We ran DFT-r2SCAN on AuGeP (R3m) and found that its mean Bader basin volume V_Bader of Au is 28.1 Å3, its mean Bader basin volume V_Bader of Ge is 16.6 Å3 and its mean Bader basin volume V_Bader of P is 20.6 Å3. We ran DFT-r2SCAN on Sr2MgNi3Ge4 (P-4m2, #115) and found that its maximum ρλ over the transport axes is 24.9 ×10⁻¹⁶ Ω m². We ran r2SCAN+U on NaNi(SO4)F (C2/c) and found that its F 2p orbital occupancy per atom is 5.8 and its F 2p-band center vs. VBM (occupied states) is -3.14 eV. We ran DFT-r2SCAN on Sr2Cu3O4Cl2 (I4/mmm, #139) and found that its bulk modulus B is 64 GPa.